Simulation summary

compound; case; method; remark; thermochemical threshold E_th(0 K) [eV]
CI₃⁺ + I + 2e⁻ channel in electron ionization of gaseous CI₄; -; ωB97M-V//ωB97X-D3(BJ); -; 9.07
the gas-phase dissociative electron attachment e⁻ + GaH2(OH) → GaH2⁻ + OH; -; ωB97M-V//ωB97X-D3(BJ); not checked against measurements; 3.38
dissociative attachment of a free electron to PO₂(OH) (gas phase, products PO(OH)⁻ and O); -; CCSD(T)//ωB97X-D3(BJ); not checked against measurements; 4.64
the gas-phase dissociative electron attachment e⁻ + ZrCl(NH2)3 → Zr(NH2)3 + Cl⁻; -; CCSD(T)//ωB97X-D3(BJ); not checked against measurements; 1.69
formation of the SbBr⁺/F⁻ ion pair in electron collisions with free SbFBr molecules; -; ωB97M-V//ωB97X-D3(BJ); not checked against measurements; 9.19
dissociative (e,2e) reaction of gas-phase H₂O leading to neutral OH and the H⁺ ion; -; r²SCAN-D4//ωB97X-D3(BJ); not checked against measurements; 18.47
gas-phase dissociative ionization e⁻ + CoCp(CO)2 → CoCp(CO)⁺ + CO + 2 e⁻; -; r²SCAN-D4//ωB97X-D3(BJ); "not checked against measurements; the double hybrid and the other functionals disagree; a ground state's spin is unsure"; 9.53
the gas-phase dissociative electron attachment e⁻ + RhF4 → RhF3⁻ + F; -; PBE0-D3(BJ)//ωB97X-D3(BJ); "not checked against measurements; a ground state's spin is unsure"; -0.66
the gas-phase dissociative electron attachment e⁻ + SiBr2I2 → SiBr2I + I⁻; -; B2GP-PLYP-D3(BJ)//ωB97X-D3(BJ); not checked against measurements; -0.02
gas-phase dissociative ionization e⁻ + InH3(NCMe) → InH3 + MeCN⁺ + 2 e⁻; NCMe: acetonitrile; B2GP-PLYP-D3(BJ)//ωB97X-D3(BJ); not checked against measurements; 12.63
the gas-phase dissociative ionization e⁻ + COI2 → CI2 + O⁺ + 2 e⁻; -; B2GP-PLYP-D3(BJ)//ωB97X-D3(BJ); not checked against measurements; 20.99
electron-attachment-induced cleavage of vapor-phase SiH₃(OCH₂CF₃) into neutral SiH₂(OCH₂CF₃) and the atomic hydrogen anion; -; ωB97M-V//ωB97X-D3(BJ); not checked against measurements; 3.19
gas-phase dissociative electron attachment e⁻ + SiH3(vinyl) → SiH2(vinyl) + H⁻; -; B2GP-PLYP-D3(BJ)//ωB97X-D3(BJ); not checked against measurements; 3.25
gas-phase dissociative ionization e⁻ + ZrCp2 → ZrCp⁺ + Cp + 2 e⁻; -; r²SCAN-D4//ωB97X-D3(BJ); not checked against measurements; 10.11
the gas-phase ion-pair formation e⁻ + Cu(NEtMe) → Cu⁻ + NEtMe⁺ (rearranged) + e⁻; -; r²SCAN-D4//ωB97X-D3(BJ); not checked against measurements; 6.06
the gas-phase ion-pair formation e⁻ + SiMe2Cl2 → SiMe2Cl⁺ + Cl⁻ + e⁻; -; B2GP-PLYP-D3(BJ)//ωB97X-D3(BJ); not checked against measurements; 8.04
dissociative attachment of a free electron to AlCl₂(NiPr₂) (gas phase, products AlCl(NiPr₂)⁻ and Cl); -; PBE0-D3(BJ)//ωB97X-D3(BJ); not checked against measurements; 3.35
gas-phase dissociative electron attachment e⁻ + AcOtBu → (CH3)3COCO⁻ + CH3; parent molecule: tert-butyl acetate; r²SCAN-D4//ωB97X-D3(BJ); not checked against measurements; 2.53
electron-attachment-induced cleavage of vapor-phase GaOI into neutral GaO and the atomic iodine anion; -; r²SCAN-D4//ωB97X-D3(BJ); not checked against measurements; -0.43
the gas-phase dissociative electron attachment e⁻ + SiH(NsBu2) → SiH + NsBu2⁻; -; PBE0-D3(BJ)//ωB97X-D3(BJ); not checked against measurements; 3.14
gas-phase dissociative ionization e⁻ + MeCpH → MeCp + H⁺ + 2 e⁻; parent molecule: 1-methylcyclopentadiene; B2GP-PLYP-D3(BJ)//ωB97X-D3(BJ); this method's mean absolute error is over its lab check's limit; 16.93
dissociative (e,2e) reaction of gas-phase FeOCl leading to neutral FeO and the Cl⁺ ion; -; B2GP-PLYP-D3(BJ)//ωB97X-D3(BJ); "not checked against measurements; a ground state's spin is unsure"; 17.54
dissociative attachment of a free electron to AlF₂Br (gas phase, products AlFBr⁻ and F); -; r²SCAN-D4//ωB97X-D3(BJ); not checked against measurements; 4.38
the gas-phase dissociative electron attachment e⁻ + SiBr(OMe)2 → Si(OMe)2 + Br⁻; -; CCSD(T)//ωB97X-D3(BJ); not checked against measurements; -1.29
the gas-phase ion-pair formation e⁻ + GeF2Br → GeF2⁺ + Br⁻ + e⁻; -; B2GP-PLYP-D3(BJ)//ωB97X-D3(BJ); not checked against measurements; 9.35
gas-phase ion-pair dissociation e⁻ + SnClI₂ → SnI₂⁺ (rearranged) + Cl⁻ + e⁻; -; ωB97M-V//ωB97X-D3(BJ); not checked against measurements; 7.29
electron-attachment-induced cleavage of vapor-phase ZrHCl into neutral ZrCl and the atomic hydrogen anion; -; CCSD(T)//ωB97X-D3(BJ); "not checked against measurements; a ground state's spin is unsure"; 2.45
gas-phase ion-pair formation e⁻ + RuCp(SiH3)(CO) → RuCp(SiH3)⁻ + CO⁺ + e⁻; -; B2GP-PLYP-D3(BJ)//ωB97X-D3(BJ); "not checked against measurements; a ground state's spin is unsure; spin-contaminated"; 16.22
formation of the BiBr⁺/Br⁻ ion pair in electron collisions with free BiBr₂ molecules; -; ωB97M-V//ωB97X-D3(BJ); not checked against measurements; 7.00
the gas-phase dissociative electron attachment e⁻ + HfCl3(NHMe) → HfCl2(NHMe) + Cl⁻; -; CCSD(T)//ωB97X-D3(BJ); not checked against measurements; 1.75
gas-phase ion-pair formation e⁻ + GaH3(OMe2) → GaH3⁻ + Me2O⁺ + e⁻; -; CCSD(T)//ωB97X-D3(BJ); not checked against measurements; 10.32
electron-attachment-induced cleavage of vapor-phase GaH₃(PH₃) into neutral GaH₂(PH₃) and the atomic hydrogen anion; -; r²SCAN-D4//ωB97X-D3(BJ); not checked against measurements; 2.61